Q: What does r2SCAN give for a (110)-oriented surface of orthorhombic La3B2N4 (Immm)?
A: The surface energy γ is 1.1 J m-2.

Task: estimate the HSE06, on the structure from r2SCAN+rVV10 result for AgBiP2Se6 (R-3).
Answer: optical dielectric constant ε_∞ calculated with HSE06 8.43

Task: estimate the derived from AMSET without the carriers' screening of phonons (r2SCAN's bands fitted to HSE06's, with spin-orbit coupling), and from the phonons' Boltzmann equation (r2SCAN) result for monoclinic Zn2TeS (Cm).
Answer: peak n-type ZT at 600 K with the lattice thermal conductivity scaled from 300 K 0.053

Task: estimate the r2SCAN result for rhombohedral Sc6TeO12 (R-3).
Answer: r2SCAN-BTE κ_l ∥ a at 300 K 7.24 W m⁻¹ K⁻¹, b-axis lattice thermal conductivity at 300 K from the Boltzmann transport equation with r2SCAN 7.24 W m⁻¹ K⁻¹, c-axis phonon thermal conductivity κ_ph at T = 300 K (Boltzmann transport equation, r²SCAN meta-GGA) 9.27 W m⁻¹ K⁻¹, phonon mean free path at 50% cumulative lattice thermal conductivity at 300 K (BTE, r2SCAN) 57.9 nm, directionally averaged lattice thermal conductivity κ_l at 300 K for a monoisotopic composition (Peierls–Boltzmann equation, r2SCAN) 7.94 W m⁻¹ K⁻¹ and Γ_4ph/Γ_total of heat-carrying phonons at 300 K (r2SCAN, BTE) 10.0 %